Calculated properties

With DFT (PBEsol), we obtain for V substituting for Ti in HfTiO4 [I-4m2] (1 in 5) a net spin magnetic moment per cell of 1 μ_B and a maximum local spin moment of 0.679 μ_B.